DFT results

r2SCAN run on HfNb2Sc in #35 finished: density of states within about 0.4 eV of the Fermi level = 1.405 states/eV per atom